DFT results

r2SCAN+rVV10 and r2SCAN predicts that defect chalcopyrite mercury indium selenide (remark: signs depend on the cell's orientation) has a piezoelectric matrix element d14 (strain-charge form) of 13.2 pC/N, a piezoelectric matrix element d15 (strain-charge form) of -2.3 pC/N, a piezoelectric matrix element d31 (strain-charge form) of -1.4 pC/N and a piezoelectric matrix element d36 (strain-charge form) of 14.6 pC/N.
DFT (r2SCAN) predicts that half-Heusler DyPtSb (remark: signs depend on the cell's orientation) has a piezoelectric matrix element d14 (strain-charge form) of 6.2 pC/N.
r2SCAN+U and HSE06 predicts that BaCrAsO₆ in No. 149 (remark: signs depend on the cell's orientation) has a piezoelectric matrix element d14 (strain-charge form) of -0.3 pC/N and a piezoelectric matrix element d22 (strain-charge form) of -0.6 pC/N.
r2SCAN and HSE06 predicts that strontium copper borate (SrCu₂(BO₃)₂) in No. 121 (remark: signs depend on the cell's orientation) has a piezoelectric matrix element d14 (strain-charge form) of -2.7 pC/N and a piezoelectric matrix element d36 (strain-charge form) of -0.4 pC/N.
r2SCAN+rVV10 and r2SCAN gives bromine mononitrate (NO₃Br) in No. 19 (remark: signs depend on the cell's orientation) a piezoelectric matrix element d14 (strain-charge form) of 0.9 pC/N, a piezoelectric matrix element d25 (strain-charge form) of 1.8 pC/N and a piezoelectric matrix element d36 (strain-charge form) of -19.1 pC/N.
r2SCAN+U and HSE06 gives Ca2NiMnO6 in P312 (remark: signs depend on the cell's orientation) a piezoelectric matrix element d14 (strain-charge form) of 3.8 pC/N and a piezoelectric matrix element d22 (strain-charge form) of -0.1 pC/N.
r2SCAN+rVV10 and r2SCAN predicts that boron nitride (BN) in No. 187 (remark: signs depend on the cell's orientation) has a piezoelectric matrix element d22 (strain-charge form) of 0.5 pC/N.
r2SCAN+rVV10 and r2SCAN predicts that ordered Cd₀.₇₅Zn₀.₂₅Se in No. 215 (remark: signs depend on the cell's orientation) has a piezoelectric matrix element d14 (strain-charge form) of 7.5 pC/N.
DFT (r2SCAN) gives Zr₃Ni₄Bi₂Sb₂ in No. 121 (remark: signs depend on the cell's orientation) a piezoelectric matrix element d14 (strain-charge form) of -1.6 pC/N and a piezoelectric matrix element d36 (strain-charge form) of -0.9 pC/N.
r2SCAN+U and HSE06 gives MnIn₂GaO₆ in No. 1 (remark: signs depend on the cell's orientation) a piezoelectric matrix element d21 (strain-charge form) of 0.1 pC/N, a piezoelectric matrix element d22 (strain-charge form) of -0.4 pC/N, a piezoelectric matrix element d23 (strain-charge form) of -0.5 pC/N, a piezoelectric matrix element d24 (strain-charge form) of -3.6 pC/N, a piezoelectric matrix element d25 (strain-charge form) of 0.0 pC/N and a piezoelectric matrix element d26 (strain-charge form) of 2.2 pC/N.
DFT (r2SCAN) gives BeSeO₃·H₂O in No. 19 (remark: signs depend on the cell's orientation) a piezoelectric matrix element d14 (strain-charge form) of 4.3 pC/N, a piezoelectric matrix element d25 (strain-charge form) of 2.0 pC/N and a piezoelectric matrix element d36 (strain-charge form) of -1.6 pC/N.
DFT (r2SCAN) predicts that ScIn(AsO₄)₂ in No. 119 (remark: signs depend on the cell's orientation) has a piezoelectric matrix element d15 (strain-charge form) of -3.5 pC/N and a piezoelectric matrix element d31 (strain-charge form) of 0.3 pC/N.
DFT (r2SCAN) gives SrGe₂P₂ in No. 105 (remark: signs depend on the cell's orientation) a piezoelectric matrix element d15 (strain-charge form) of -5.3 pC/N, a piezoelectric matrix element d31 (strain-charge form) of -0.4 pC/N and a piezoelectric matrix element d33 (strain-charge form) of 0.8 pC/N.
DFT (r2SCAN) predicts that CuGaCl₄ in No. 112 (remark: signs depend on the cell's orientation) has a piezoelectric matrix element d14 (strain-charge form) of 6.7 pC/N and a piezoelectric matrix element d36 (strain-charge form) of 14.7 pC/N.
DFT (r2SCAN) predicts that BaSrY₄O₈ in No. 26 (remark: signs depend on the cell's orientation) has a piezoelectric matrix element d15 (strain-charge form) of 0.3 pC/N, a piezoelectric matrix element d24 (strain-charge form) of -1.7 pC/N, a piezoelectric matrix element d31 (strain-charge form) of 0.2 pC/N, a piezoelectric matrix element d32 (strain-charge form) of -1.6 pC/N and a piezoelectric matrix element d33 (strain-charge form) of 1.9 pC/N.
r2SCAN+U+rVV10 and HSE06 predicts that Mn3VSe4 in P-43m (remark: signs depend on the cell's orientation) has a piezoelectric matrix element d15 (strain-charge form) of -9.8 pC/N, a piezoelectric matrix element d22 (strain-charge form) of 1.3 pC/N, a piezoelectric matrix element d31 (strain-charge form) of 0.0 pC/N and a piezoelectric matrix element d33 (strain-charge form) of -0.8 pC/N.
r2SCAN+rVV10 and r2SCAN gives Ag₂Al₂Te₃S in No. 5 (remark: signs depend on the cell's orientation) a piezoelectric matrix element d34 (strain-charge form) of 6.1 pC/N and a piezoelectric matrix element d36 (strain-charge form) of 4.0 pC/N.
r2SCAN+U and HSE06 predicts that MnFe₃Te₄ in No. 8 (remark: signs depend on the cell's orientation) has a piezoelectric matrix element d31 (strain-charge form) of 3.3 pC/N, a piezoelectric matrix element d32 (strain-charge form) of -1.9 pC/N, a piezoelectric matrix element d33 (strain-charge form) of -0.5 pC/N and a piezoelectric matrix element d35 (strain-charge form) of -1.5 pC/N.
r2SCAN+rVV10 and r2SCAN predicts that AgZnGaSe3 in Cm (remark: signs depend on the cell's orientation) has a piezoelectric matrix element d11 (strain-charge form) of 2.7 pC/N, a piezoelectric matrix element d12 (strain-charge form) of -0.6 pC/N, a piezoelectric matrix element d13 (strain-charge form) of -1.9 pC/N, a piezoelectric matrix element d15 (strain-charge form) of -1.4 pC/N, a piezoelectric matrix element d24 (strain-charge form) of -1.1 pC/N and a piezoelectric matrix element d26 (strain-charge form) of -2.1 pC/N.
r2SCAN+rVV10 and HSE06 predicts that K6MnS4 in P63mc (remark: signs depend on the cell's orientation) has a piezoelectric matrix element d15 (strain-charge form) of 3.5 pC/N, a piezoelectric matrix element d31 (strain-charge form) of 7.0 pC/N and a piezoelectric matrix element d33 (strain-charge form) of -18.1 pC/N.
DFT (r2SCAN) gives AgGa₅Se₄S₄ in No. 111 (remark: signs depend on the cell's orientation) a piezoelectric matrix element d14 (strain-charge form) of 4.3 pC/N and a piezoelectric matrix element d36 (strain-charge form) of 2.9 pC/N.
r2SCAN+U and HSE06 gives MnSc₂VO₆ in No. 1 (remark: signs depend on the cell's orientation) a piezoelectric matrix element d21 (strain-charge form) of -1.4 pC/N, a piezoelectric matrix element d22 (strain-charge form) of 1.5 pC/N, a piezoelectric matrix element d23 (strain-charge form) of -0.5 pC/N, a piezoelectric matrix element d24 (strain-charge form) of 3.5 pC/N, a piezoelectric matrix element d25 (strain-charge form) of -2.2 pC/N and a piezoelectric matrix element d26 (strain-charge form) of 2.6 pC/N.
DFT (r2SCAN) predicts that Ta₁₂MoO₃₃ in No. 5 (remark: signs depend on the cell's orientation) has a piezoelectric matrix element d34 (strain-charge form) of 0.3 pC/N and a piezoelectric matrix element d36 (strain-charge form) of -0.6 pC/N.
r2SCAN and HSE06 gives Gd₄Zr₃O₁₂ in No. 1 (remark: signs depend on the cell's orientation) a piezoelectric matrix element d21 (strain-charge form) of -2.4 pC/N, a piezoelectric matrix element d22 (strain-charge form) of 0.7 pC/N, a piezoelectric matrix element d23 (strain-charge form) of 5.1 pC/N, a piezoelectric matrix element d24 (strain-charge form) of -6.4 pC/N, a piezoelectric matrix element d25 (strain-charge form) of -3.2 pC/N and a piezoelectric matrix element d26 (strain-charge form) of -2.3 pC/N.